First-principles data

According to r2SCAN, substitutional W on the Ta site (W_Ta) in Mo1 Nb1 P3 Ta1 (P3m1, no. 156) (1 in 4) has a substitution energy of 1.02 eV.